Simulation summary

compound, space group, theory, remark, "undoped Seebeck coefficient (a, 300 K) [μV/K]", "undoped Seebeck coefficient (a, 600 K) [μV/K]", "undoped Seebeck coefficient (a, 900 K) [μV/K]", "undoped Seebeck coefficient (c, 300 K) [μV/K]", "undoped Seebeck coefficient (c, 600 K) [μV/K]", "undoped Seebeck coefficient (c, 900 K) [μV/K]"
AgLi2Sn2, "I41/amd, no. 141", r2SCAN with spin–orbit coupling, "The undoped crystal's own electrons and holes change the coefficient by 10 μV/K or more up to 10²¹ per cm³ at 300 K, up to 10²¹ at 600 K and up to 10²¹ at 900 K, and the second set's often at heavier doping and lower temperature too. Those values hang on the overlap, and on giving electrons and holes the same relaxation time. r2SCAN can close a real gap", 5, 9, 13, 8, 14, 19